- monoclinic Cd3PbSe3S [Cm]: HSE06 PbCd3S4–PbCd3Se4 mixing energy (Cm endmembers as reference) -4.642 meV atom⁻¹
- antiperovskite Sr3GeO [Pnma]: HSE06 calculated electronic band gap 0.86 eV